Calculated properties

Q: What does r2SCAN+rVV10 give for the Pt(111)/w-Al₀.₆₇Sc₀.₃₃N(0001)/Pt(111) capacitor in short circuit (8 cation planes thick, ordered alloy with zigzag chains of the rarer cation, fcc Pt strained to fit the film, abrupt single-domain model, with 1/3 N removed for each outermost cation at its top interface, polarized away from the top interface) (remark: not checked against measurements)?
A: The ratio of the out-of-plane polarization in the middle of the film to that of the bulk is 103 %.

Q: What does ωB97M(2)//PBE0-D3(BJ) give for the gas-phase reaction Rh(hfac)(C2H4)2 + NH3 → Rh(NH2)(C2H4)2 + Hhfac (hfac: hexafluoroacetylacetonato) (remark: not checked against measurements)?
A: The reaction enthalpy at 298 K is 200.6 kJ/mol.

Task: estimate the a mean-field microkinetic model on optB88-vdW//rev-vdW-DF2 (worse than guessing on published processes) result for Mo-on-Mo(110) thermal ALD with O₂ dosed after Mo((CH₃)₃CN)2(N(CH₃)₂)2 (doses: 10 Pa for 2 s then 100 Pa for 10 s, with 5 s purges) (remark: this model missed its lab check; the model has no sink for the precursor's carbon, so any that stays limits growth; saturation is unsure, as dense layers rebuild the surface; no growth of Mo, with solid MoO2 favoured; that may be false, as this functional puts deposition too far uphill).
Answer: net Mo loading per cycle at T = 100 °C 0.00 atoms/nm², net Mo loading per cycle at T = 200 °C 0.00 atoms/nm², net Mo loading per cycle at T = 300 °C 0.00 atoms/nm² and net Mo loading per cycle at T = 400 °C 0.00 atoms/nm²

Q: What does r2SCAN give for an O atom (bonded to 3 Ga; 3.01 Å from the defect) at an O vacancy (charge +2; the missing O was bonded to 3 Ga; nearest metals Ga at 2.4 Å, Ga at 2.4 Å, Ga at 3.0 Å, Ga at 3.2 Å and Ga at 3.5 Å) in a-Ga₂O₃ (remark: such values missed their lab check; a learned potential made the glass; includes a lasting rearrangement of the glass)?
A: The C_Q (e²qQ/h) of ¹⁷O is 4.97 MHz and the electric-field-gradient (EFG) asymmetry η is 0.28.

Task: estimate the RPBE//rev-vdW-DF2 result for the reaction SiI* + H* → HI* + Si* on Si-terminated tetragonal MoSi₂(112) (remark: not checked against measurements; the surface itself rearranges).
Answer: reaction energy for separately adsorbed reactants and products 1.25 eV

Task: estimate the B2GP-PLYP-D3(BJ)//ωB97X-D3(BJ) result for the gas-phase dissociative ionization e⁻ + BCl2(OSiMe3) → BCl(OSiMe3)⁺ + Cl + 2 e⁻ (remark: not checked against measurements).
Answer: reaction threshold energy from thermochemistry at 0 K 10.94 eV

Task: estimate the HSE06 result for a Be atom occupying a C lattice site (Be_C) in 4H-SiC [P6₃mc] (at the 2a Wyckoff position with 4 Si nearest neighbours, average distance 1.89 Å).
Answer: emission linewidth at 300 K for hole capture by the -1 charge state 0.45 eV

Q: What does r2SCAN+rVV10 on rescaled rev-vdW-DF2 geometries give for P in place of one Nb atom 3.3 Å below the Si-terminated NbSi2(10-12) surface (P relaxes off the site) (remark: the same calculation in rev-vdW-DF2 missed its lab check on pure metals; metastable, as a structure with a displaced host atom lies lower; reference state: metastable, as a structure with a displaced host atom lies lower)?
A: The energy of segregation from the corresponding site 4.1 Å deep to this site (negative if favorable) is -0.59 eV.

Task: estimate the harmonic transition-state theory on optB88-vdW//rev-vdW-DF2 result for the conversion of adsorbed RuCl₄ and adsorbed aluminum into adsorbed RuCl₃ and adsorbed AlCl on Ru(0001) (remark: the same calculation in rev-vdW-DF2 missed its lab check on barriers; further bonds break past the saddle).
Answer: log10(k_f/s⁻¹) at 200 °C, per site at unit coverages 9.7, log10(k_f/s⁻¹) at 300 °C, per site at unit coverages 10.3, log10(k_f/s⁻¹) at 400 °C, per site at unit coverages 10.6 and log10 of the site-normalized backward rate constant in s⁻¹ at unit coverages, 300 °C 6.2

Task: estimate the r2SCAN result for a free-standing 1.07 nm thick (111) film of cubic NiAl [Pm3̄m] (13 atomic planes, Al termination on each side, ordered F adsorption on the top surface at 7.1 atoms nm⁻²).
Answer: relaxed interlayer distance between layers 1 and 2 from the top 1.088 Å, relaxed interlayer distance between layers 2 and 3 from the top 0.473 Å and relaxed interlayer distance between layers 3 and 4 from the top 0.957 Å

Task: estimate the rev-vdW-DF2 result for a (100)-oriented surface of orthorhombic HfSi [Pnma] (outer planes as cut: Hf/Si/Si/Hf at depths of 0.0/0.9/1.5/2.4 Å, axes: 6.9 × 3.8 × 5.2 Å) (remark: not checked against measurements).
Answer: electron work function 3.28 eV

Task: estimate the r2SCAN result for fluorine substituting for oxygen in amorphous indium gallium zinc oxide (In:Ga:Zn = 3:1:1) (charge -1, as a fluoride ion, with two electrons trapped near it, with F bonded to Zn at 2.01 Å, In at 2.32 Å) (remark: a learned potential made the glass; in a larger cell the conduction band may take its electrons).
Answer: harmonic wavenumber of the highest localised defect vibration (host immobilised) 395 1/cm and QTAIM charge of that F atom -0.81 e

Task: estimate the r2SCAN+rVV10 result for the reaction AlBr* + F* + SiBr4(g) → AlBr2* + SiFBr3(g) at a top Al atom (originally bonded to 4 F and 2 O) on a-AlOF (restructured surface, 1.39 nm² supercell) (remark: not checked against measurements; a state may be metastable; one site of one small amorphous model).
Answer: energy of reaction for ligand uptake -0.01 eV

Q: What does one-shot HSE06 on r2SCAN+rVV10 orbitals and geometries give for a vacuum-separated HfO₂ (001) slab containing 6 cation planes and constructed from the non-centrosymmetric orthorhombic structure (space group Pca2_1) (P_s along c, 1 × (F⁻ adsorbed on the + face, F replacing O on the − face) per cell of area 26 Å²) (remark: this method missed its lab check; the k-mesh can miss a band edge)?
A: The IP (bulk VBM, P⁺ surface) is 7.54 eV and the bulk-referenced ionization potential of the negatively polarized surface is 8.51 eV.

Q: What does r2SCAN+rVV10 give for atomic N adsorbed on a free monolayer of h-BN (surface concentration 0.74E14 cm-2)?
A: The distortion energy of the surface on adsorption is 1.02 eV, the E_int between the deformed adsorbate and surface is -1.24 eV, the nonlocal dispersion contribution to the adsorption energy is -0.08 eV, the change in zero-point energy upon adsorption is 0.09 eV and the largest harmonic wavenumber of the adsorbed species is 1161 1/cm.

Q: What does r2SCAN give for N on O's site with added F near the interface of amorphous SiO₂ on amorphous InGaZnO₄ (model 2) (at a depth of 6.4 Å in amorphous InGaZnO₄ from interface 1) (remark: one site in one model; a metastable level in HSE06; the glass itself may hold the carrier; includes a wider rearrangement of the stack; its depth differs with its charge; the same calculation in HSE06 missed its lab check)?
A: The thermodynamic transition level ε(0/-1) relative to the valence band maximum of amorphous InGaZnO₄ is 0.81 eV.

Q: What does B2GP-PLYP-D3(BJ)//ωB97X-D3(BJ) give for dissociative electron attachment to gas-phase BiI₃ yielding BiI₂⁻ + I (remark: not checked against measurements)?
A: The reaction threshold energy from thermochemistry at 0 K is -0.53 eV.

Q: What does optB88-vdW//rev-vdW-DF2 give for hexagonal Cu₃P (remark: not checked against measurements)?
A: The heat of formation at 298 K from solid copper and black phosphorus, with harmonic phonons is 0.010 eV atom⁻¹.

Task: estimate the scalar-relativistic Hartree-Fock result for a neutral Rb atom interacting with a neutral Ir atom in vacuum (collision: head-on, energy: CM frame, electronic state: lowest found) (remark: not checked against measurements).
Answer: minimum approach distance at an energy of 300 eV 0.948 Å, minimum approach distance at an energy of 1000 eV 0.703 Å and minimum approach distance at an energy of 3000 eV 0.516 Å

Task: estimate the a collision-limit estimate on CCSD(T)//PBE0-D3(BJ) result for the gas-phase reaction Li(mmp) → Li + mmp (mmp: 1-methoxy-2-methyl-2-propoxo) (remark: not checked against measurements).
Answer: log10 of the upper limit to the high-pressure-limit rate constant (s⁻¹) at 200 °C -30.3, log10 of the upper limit to the high-pressure-limit rate constant (s⁻¹) at 300 °C -22.1 and log10 of the upper limit to the high-pressure-limit rate constant (s⁻¹) at 400 °C -16.3

Q: What does ωB97X-D3(BJ) give for the abstraction IrF₆(g) + CH₃(g) → IrF₅(g) + CH₃F(g)?
A: The bond length r(Ir–F) (reactant 1, reacting bond) is 1.83 Å, the Ir-F Mayer BO (reacting bond, reactant 1) is 0.96 and the Ir Hirshfeld charge (first reactant) is 0.87 e.

Q: What does ωB97M-V//ωB97X-D3(BJ) give for the gas-phase ion-pair formation e⁻ + GaCl(OEt) → GaCl⁻ + OEt⁺ (rearranged) + e⁻ (remark: not checked against measurements)?
A: The reaction threshold energy from thermochemistry at 0 K is 7.45 eV.

Q: What does r2SCAN+rVV10 give for atomic N adsorbed on amorphous Si3N4 with 4.3 NH2 and 4.3 NH per nm² (surface concentration 0.86E14 cm-2) (remark: one small patch, and a learned potential made the glass; the surface is metastable, as it has a lower form; a bond of the surface opens)?
A: The net charge of the adsorbed species by Bader partitioning is -0.95 e, the ΔE_vac on adsorption is 0.25 eV and the modulus of the adsorbate's Hirshfeld-projected spin magnetic moment is 0.54 μ_B.

Task: estimate the r2SCAN + spin-orbit coupling + Boltzmann transport with a constant relaxation time result for LaRu2Si2 [I4/mmm] (r2SCAN structure) (remark: the same calculation in r2SCAN missed its lab check on Hall coefficients for a constant mean free path; so anisotropic that a polycrystal's value can lie far from the mean).
Answer: ordinary Hall coefficient for B ∥ a and ω_cτ ≪ 1 at 295 K (R_H < 0 for electrons) 3.91 ×10⁻¹⁰ m³/C, normal Hall coefficient at 295 K in a weak magnetic field parallel to c (negative for n-type conduction) 5.59 ×10⁻¹⁰ m³/C and ordinary Hall coefficient R_0 in the weak-field limit at 295 K, averaged over directions (negative for electron-like carriers) 4.47 ×10⁻¹⁰ m³/C

Q: What does HSE06 give for Ta at an interstitial site (Taᵢ) in rhombohedral YOF [R3̄m] (remark: a lower state may be missing; this method missed its lab check on levels)?
A: The emission linewidth at 300 K for hole capture by the +2 charge state is 0.57 eV.

Task: estimate the r2SCAN ΔSCF on r2SCAN+rVV10 geometries result for a surface Si atom (bonded to Si and 2 Ge, and to Hf of the adsorbate; 0.1 Å above the adsorbate-free surface's top heavy atom) beside the adsorbed product of the step Si-H* + Hf(NMe2)4 → Si-Hf(NMe2)3* + HNMe2 on H:Si₀.₅Ge₀.₅(100)-(2×1) with both atoms of every dimer singly H-terminated (areal coverage of 0.82 per square nanometer) (remark: its lab check passed, but had no case like this; one random arrangement of the alloy; the product may have lower forms).
Answer: binding energy E_b of the silicon 2p3/2 level with respect to the vacuum level of the surface without adsorbates (calibrated to one measured line) 103.53 eV, ΔE_B(Si 2p3/2) relative to the substrate line -0.43 eV, Si 2p3/2 initial-state shift vs. the substrate line -0.46 eV and core-hole screening contribution to the Si 2p3/2 BE shift relative to the substrate signal 0.03 eV

Task: estimate the r2SCAN+rVV10 result for GaN (wurtzite), Y content 41.7% of cation sites (σ = 0, single SQS configuration, Ga₂₈Y₂₀N₄₈) (remark: this method missed its lab check).
Answer: optical dielectric constant normal to the c-axis 6.12 and ε_∞,∥ 6.13

Task: estimate the LAK on r2SCAN geometries result for an O atom (of a hydroxyl; neighbours Ga at 1.89 Å (which has 4 O), In at 2.30 Å (6 O), In at 2.46 Å (5 O); H at 0.980 Å; 0.98 Å from the defect) at interstitial H (charge -1; as a hydroxyl; nearest metals Ga at 2.4 Å, In at 2.6 Å, In at 2.7 Å, Ga at 2.8 Å and Ga at 2.9 Å) in amorphous indium-gallium oxide (1:1 In:Ga) (remark: such values missed their lab check; a learned potential made the glass; the structure isn't a minimum in HSE06; metals trap two of the electrons, and in HSE06 such forms are almost never as stable as charge +1; includes a lasting rearrangement of the glass; the sign means little, as η is near 1).
Answer: C_Q (e²qQ/h) of ¹⁷O -5.31 MHz and electric-field-gradient (EFG) asymmetry η 0.80

Task: estimate the LAK on r2SCAN geometries result for an In atom (neighbours O at 2.05, 2.11, 2.12, 2.15 and 2.28 Å; nearest metal Ga at 3.01 Å; 2.59 Å from the defect) at an O vacancy (charge +1; the missing O was bonded to 3 In and 1 Ga; nearest metals Ga at 1.9 Å, In at 2.3 Å, In at 2.6 Å, In at 2.6 Å and Ga at 3.2 Å) in a-InGaZnO (In:Ga:Zn = 1:4:1) (remark: a learned potential made the glass; this form is never the stable one in HSE06).
Answer: s contribution to the local spin moment in the PAW sphere 0.003 electrons, atomic p spin population (PAW sphere) -0.001 electrons and d-orbital spin population in the atom's PAW sphere 0.001 electrons

Task: estimate the r2SCAN+rVV10 result for a C dangling bond (backed by three C) near the interface of SiO2 on diamond(111) (0.7 Å into the diamond from interface 1, total charge 0, reaction: C• + H2 → C-H + H) (remark: one path at one site in one model; not checked against measurements).
Answer: E_IS relative to neutral DB + H₂(g) -0.13 eV, E_TS relative to neutral DB + H₂(g) 0.45 eV, E_FS relative to neutral DB + H₂(g) -0.02 eV and ΔE_rxn (separated reactants → separated products) 0.17 eV

Task: estimate the B3LYP-D4/C-PCM result for transition state 1 of the aqueous Si(NHSiH₃)(OH)₂-NHSiH₃ + HF reaction (Si-N cleavage, silicon nitride cluster model) (3 further explicit waters, etchant at 1 mol/L, associative path; at this point: Si-F forms).
Answer: Si–N_LG distance (LG: leaving group) 1.691 Å, imaginary-mode frequency ν_i (magnitude) 127 1/cm, d(Si–F) of the forming bond 2.421 Å and ∠(forming bond, bond to LG) 80 degrees

Task: estimate the RPBE result for N at an interstitial site (Nᵢ) in tetragonal Hf₂Si [I4/mcm] (remark: not checked against measurements).
Answer: formation energy above that of the most favorable N site, at the Hf-rich extreme where the formation energy of a native defect falls to zero 0.29 eV, formation energy above that of the most favorable N site, at the Si-rich extreme where the formation energy of a native defect falls to zero 0.00 eV and formation energy above that of the most favorable N site, for chemical potentials at the middle of their allowed range 0.00 eV